When FrRb2Au3Sb2 (R-3m) is calculated with r2SCAN+rVV10, the me* in the ab plane is 0.25 m_0 and the electron m* (∥ c) is 0.50 m_0.
When Ca3Pd3Ge (Cmcm) is calculated with r²SCAN, the spectral width of the indefinite-permittivity range is 0.00 eV and the mean imaginary dielectric constant ε₂ due to interband transitions at wavelengths of 800 to 2500 nm is 37.
We ran r²SCAN on BaPd3In2 (Cmcm) and found that its ε2 at 0.5 eV excluding the intraband (Drude) term is 61, its ε2 at 0.75 eV excluding the intraband (Drude) term is 42, its ε2 at 1 eV excluding the intraband (Drude) term is 32, its ε2 at 1.25 eV excluding the intraband (Drude) term is 32, its ε2 at 1.5 eV excluding the intraband (Drude) term is 26 and its ε2 at 2 eV excluding the intraband (Drude) term is 13.
When FeCoSi (P-62m) is calculated with r²SCAN, the ε2 at 3 eV excluding the intraband (Drude) term is 15 and the ε2 at 5 eV excluding the intraband (Drude) term is 8.6.
When CaMo(BO3)2 (C2/c) is calculated with HSE, the largest unsigned sphere-projected magnetic moment among molybdenum sites is 1.13 μB.
When Ba2Ir2ZnSn3 (Cm) is calculated with HSE, the calculated VBM–CBM gap is 0.0 eV.
When the Mössbauer hyperfine parameters of 99Ru in ScRuPtIn (F-43m) is calculated with r²SCAN, the isomeric shift of ruthenium referred to Ru metal is -0.66 mm/s and the signed quadrupole coupling constant (QCC) of Ru is 0.00 mm/s.
When CoFeF4 (Pnc2) is calculated with r2SCAN+U, the Co 3d PDOS per atom integrated over occupied states is 7.1, the Co 3d-band center vs. VBM (occupied states) is -3.42 eV, the Fe 3d PDOS per atom integrated over occupied states is 6.1, the Fe 3d-band center vs. VBM (occupied states) is -3.31 eV, the F 2p PDOS per atom integrated over occupied states is 5.7 and the F 2p-band center vs. VBM (occupied states) is -5.45 eV.
When C18H14FNO2 (P-1) is calculated with r2SCAN+rVV10 shifted to the HSE06 gap, the direct absorption onset at α = 1 μm⁻¹ is 3.59 eV, the calculated excess of the optical onset over the energy gap is 0.04 eV, the direct absorption onset at α = 10 μm⁻¹ is 3.72 eV, the absorption coefficient at 589 nm from direct transitions is 0.00 per μm and the ideal solar cell efficiency η (thickness L = 0.5 μm, direct absorption) is 0.9 %.
When CoMn3O8 (R-3m) is calculated with r2SCAN+U+rVV10, the shear modulus of elasticity is 51.6 GPa, the E is 127 GPa, the Poisson's ratio is 0.23, the mass per unit volume is 4.71 g/cm³, the B is 46.3 GPa and the universal anisotropy is 12.
When AgPd2Se4 (Fd-3m) is calculated with r²SCAN, the L* value is 76, the a* value is 4, the colour coordinate b* is -2 and the chroma C* is 5.
When Ca5Mg4In4 (I4/m) is calculated with r²SCAN, the ρλ product along the least favorable axis is 31.7 ×10⁻¹⁶ Ω m² and the current spin polarisation P is 8 %.